formula & symmetry & method & result \\
\hline
Li$_2$CaCeTe$_4$ & P2/m, no. 10 & r²SCAN+rVV10 & electron effective mass along [010] 15 m0 \\
Sc$_3$Ni$_8$In & R3m, no. 160 & r²SCAN & PDOS(E$_F$) of scandium 3d orbitals per eV per atom of Sc 0.53; PDOS(E$_F$) of nickel 3d orbitals per eV per atom of Ni 0.74; PDOS(E$_F$) of indium 5s orbitals per eV per atom of In 0.061; PDOS(E$_F$) of indium 5p orbitals per eV per atom of In 0.56 \\
Mg3Pt2Si4 & C2/m & r²SCAN & bulk modulus B 100 GPa \\
UCoSi$_2$ & Cmcm, no. 63 & r²SCAN & magnitude of m$_s$(U) with SOC 1.87 Bohr magnetons \\